First-principles data

- a-Si0.67Ta0.24Y0.09OxNy (N/(N+O) = 0.18): r²SCAN (remark: a learned potential made the glass) per-atom formation energy -2.587 eV atom⁻¹